formula & space group & case & method & remark & result \\
\hline
Ti$_3$As & I-4 & vanadium-for-titanium substitution (next to 2 As and 10 Ti), 1 in 24 & HISS & - & density of states within about 0.4 eV of the Fermi level 0.453 states/eV per atom \\
Cr$_5$B$_2$Ge & I4/mcm & neutral carbon interstitial, 32-atom cell & HSE06 & - & density of states within about 0.4 eV of the Fermi level 0.559 states/eV per atom \\
SrRhGe$_3$ & I4mm & neutral antisite germanium on the rhodium sublattice, 25-atom cell & LAK & - & density of states within about 0.4 eV of the Fermi level 0.323 states/eV per atom \\
Si8C7Ge & Pmm2 & - & PBEsol & - & density of states within about 0.4 eV of the Fermi level 0.068 states/eV per atom \\
Au8Cu & I4/mmm & neutral Cu-on-Au antisite (next to 10 Au and 2 Cu), 27-atom cell & HSE06 & - & density of states within about 0.4 eV of the Fermi level 0.236 states/eV per atom \\
BaCoGa$_4$ & Pmma & - & PBEsol & - & density of states within about 0.4 eV of the Fermi level 0.465 states/eV per atom \\
Co6Si3Ge & Cm & - & PBEsol & - & density of states within about 0.4 eV of the Fermi level 0.559 states/eV per atom; energy of mixing from Co3Si2 and Co3Ge2 in the P-3m1 structure 8.487 meV/atom \\
Pt$_5$AlSn & P4/mmm & neutral antisite tin on the platinum sublattice (11-fold site), 28-atom cell & PBEsol & - & density of states within about 0.4 eV of the Fermi level 0.266 states/eV per atom \\
TiNi$_2$Te$_3$ & P2$_1$/m & - & r²SCAN+rVV10+SOC & - & density of states within about 0.4 eV of the Fermi level 0.758 states/eV per atom \\
RhNi4CuAl6 & Amm2 & neutral Ni-on-Al antisite (next to 6 Al, 6 Ni and 2 Rh), 24-atom cell & BEEF-vdW & - & density of states within about 0.4 eV of the Fermi level 0.457 states/eV per atom \\
La2Ir3Ga & R-3m & - & vdW-DF3-opt1 & - & density of states within about 0.4 eV of the Fermi level 0.541 states/eV per atom \\
Co$_2$PtPd & P4/mmm & lithium-for-palladium substitution, 25% Li & optB88-vdW & - & density of states within about 0.4 eV of the Fermi level 1.215 states/eV per atom; spin polarisation near the Fermi level -63.15 %; net spin moment of the cell 16.16 μB; largest spin moment on one atom 1.785 μB \\
Pt$_2$Ni$_3$Cu$_5$ & P-6m2 & - & r2SCAN & doubtful: the cells may be in different spin or electronic states, so their differences needn't come from the stated change & density of states within about 0.4 eV of the Fermi level 0.934 states/eV per atom \\
HfTa2Cr8Al & P3m1 & - & optPBE-vdW & - & density of states within about 0.4 eV of the Fermi level 0.829 states/eV per atom \\
CaPdGe2 & Cmcm & - & PBEsol & - & density of states within about 0.4 eV of the Fermi level 0.334 states/eV per atom \\
LaYZnAl & F-43m & hafnium-for-lanthanum substitution, 1 in 8 & r2SCAN & - & density of states within about 0.4 eV of the Fermi level 0.656 states/eV per atom \\
TaCr$_2$ & I4$_1$/amd & - & r2SCAN & - & density of states within about 0.4 eV of the Fermi level 0.960 states/eV per atom \\
Nb$_2$Cu$_3$Al & P6$_3$/mmc & - & r²SCAN+rVV10 & - & density of states within about 0.4 eV of the Fermi level 0.775 states/eV per atom; spin polarisation near the Fermi level -41.76 %; largest spin moment on one atom 0.628 μB \\
Mg$_3$ZnAl$_3$Ge$_2$ & P31m & - & HSE06 & - & density of states within about 0.4 eV of the Fermi level 0.235 states/eV per atom \\
RuRh7Pt4 & P-3m1 & - & HISS & - & density of states within about 0.4 eV of the Fermi level 0.876 states/eV per atom \\
AlB2-type VB2 & P6/mmm & - & LDA & - & density of states within about 0.4 eV of the Fermi level 0.410 states/eV per atom \\
Pd$_{12}$AlCd$_3$ & Im-3m & - & PBEsol & - & density of states within about 0.4 eV of the Fermi level 0.862 states/eV per atom; energy of mixing from Pd3Cd and Pd3Al in the Pm-3m structure 6.956 meV/atom \\
BaCu & R-3m & neutral barium monovacancy, 28-atom cell & optPBE-vdW & doubtful: the average over energy may be far from the value at the Fermi level itself, and can even change the other way & density of states within about 0.4 eV of the Fermi level 0.781 states/eV per atom \\
CsCl-type cobalt aluminide & - & cadmium-for-aluminum substitution, 1 in 16 & rev-vdW-DF2 & - & density of states within about 0.4 eV of the Fermi level 0.470 states/eV per atom \\